Simulation summary

vdW-DF gives a 2D form of rhombohedral WS2 (1L) a hole effective mass (harmonic mean over directions) of 2.032 m_0.